DFT results

## yttrium chromite [R3̄c, #167]
PBE results
unit cell dimension a: 5.470 Å
length of lattice vector c: 12.83 Å
density: 5.662 g/cm³
mean NN distance: 2.024 Å
experimental value: YCrO3 (perovskite, Pnma): density 5.746 g/cm³ (from unit-cell volume)

## tetragonal zircon BVO [I4₁/amd, #141]
PBEsol results
unit cell dimension a: 7.303 Å
length of lattice vector c: 6.412 Å
density: 6.290 g/cm³
mean NN distance: 1.828 Å
distance from oxygen to the closest atom in its first coordination shell: 1.717 Å
distance from O to its farthest first-shell neighbor: 1.717 Å
experimental value: a = 7.303, c = 6.458 Å (dreyerite, zircon type), density 6.25 g/cm³ (dreyerite, X-ray)

## InSbSTe₂ [R3m, #160]
PBE+D3(BJ) results
unit cell dimension a: 4.186 Å
length of lattice vector c: 27.94 Å
density: 6.156 g/cm³
mean NN distance: 2.856 Å

## Ta₄NbWCN₅ [Pm, #6]
PBE results
unit cell dimension a: 5.212 Å
b-axis lattice constant: 2.913 Å
length of lattice vector c: 9.123 Å
density: 12.98 g/cm³
mean NN distance: 2.078 Å
conventional-cell β: 90.00 degrees